r2SCAN+rVV10 shifted to the HSE06 gap gives C9H10BrIO in P-1 a refractive index at long wavelengths of 1.86, an electronic permittivity of 3.48, a refractive index at 589 nm of 1.92, a birefringence at long wavelengths of 0.519, a birefringence at 589 nm of 0.600 and a Abbe number of 19.

r2SCAN shifted to the HSE06 gap gives Eu4Mg3H14 in P-62m a refractive index at long wavelengths of 2.24, an electronic permittivity of 5.04, a refractive index at 589 nm of 2.81, a birefringence at long wavelengths of 0.012, a birefringence at 589 nm of 0.002 and an onset of direct absorption at 1 per μm of 2.20 eV.

r2SCAN shifted to the HSE06 gap predicts that Ag1 B1 Ge1 O4 in I-4 has a refractive index at long wavelengths of 1.77, an electronic permittivity of 3.12, a refractive index at 589 nm of 1.79, a birefringence at long wavelengths of 0.022, a birefringence at 589 nm of 0.024 and a Abbe number of 48.

r2SCAN shifted to the HSE06 gap predicts that Ba1 O8 Te3 in C2/c has a refractive index at long wavelengths of 1.98, an electronic permittivity of 3.93, a refractive index at 589 nm of 2.03, a birefringence at long wavelengths of 0.136, a birefringence at 589 nm of 0.148 and a Abbe number of 26.

r2SCAN shifted to the HSE06 gap predicts that Nb1 O6 Pr1 Ra2 in C2/m has a refractive index at long wavelengths of 2.07, an electronic permittivity of 4.29, a refractive index at 589 nm of 2.12, a birefringence at long wavelengths of 0.007, a birefringence at 589 nm of 0.007 and a Abbe number of 30.

r2SCAN+rVV10 shifted to the HSE06 gap gives C7H2NBr2Cl in P2_1/m a refractive index at long wavelengths of 1.90, an electronic permittivity of 3.62, a refractive index at 589 nm of 1.97, a birefringence at long wavelengths of 0.570, a birefringence at 589 nm of 0.652 and a Abbe number of 18.

r2SCAN+rVV10 shifted to the HSE06 gap predicts that Cd1 Cs2 S4 Ti1 in Fddd has a refractive index at long wavelengths of 2.06, an electronic permittivity of 4.26, a refractive index at 589 nm of 2.16, a birefringence at long wavelengths of 0.100, a birefringence at 589 nm of 0.116 and a Abbe number of 14.

r2SCAN+rVV10 shifted to the HSE06 gap gives C9H9BN6O3 in P63/m a refractive index at long wavelengths of 1.77, an electronic permittivity of 3.14, a refractive index at 589 nm of 1.82, a birefringence at long wavelengths of 0.439, a birefringence at 589 nm of 0.494 and a Abbe number of 21.

r2SCAN+rVV10 shifted to the HSE06 gap gives Br6 H8 N2 Pd1 in Fm-3m a refractive index at long wavelengths of 2.39, an electronic permittivity of 5.73, a refractive index at 589 nm of 3.19, an onset of direct absorption at 1 per μm of 1.82 eV, a calculated onset above band gap of 0.64 eV and an onset of direct absorption at 10 per μm of 2.05 eV.

r2SCAN+rVV10 shifted to the HSE06 gap gives C20H14ClNO4 in P-1 a refractive index at long wavelengths of 1.85, an electronic permittivity of 3.41, a refractive index at 589 nm of 1.92, a birefringence at long wavelengths of 0.334, a birefringence at 589 nm of 0.421 and a Abbe number of 13.

r2SCAN+rVV10 shifted to the HSE06 gap gives C28H18N4O4S4 in P-1 a refractive index at long wavelengths of 1.87, an electronic permittivity of 3.50, a refractive index at 589 nm of 2.04, a birefringence at long wavelengths of 0.249, a birefringence at 589 nm of 0.290 and an onset of direct absorption at 1 per μm of 2.07 eV.

r2SCAN+rVV10 shifted to the HSE06 gap gives Br4 Li1 Pb1 Rb1 in P2_1/m a refractive index at long wavelengths of 1.94, an electronic permittivity of 3.77, a refractive index at 589 nm of 2.01, a birefringence at long wavelengths of 0.087, a birefringence at 589 nm of 0.095 and a Abbe number of 20.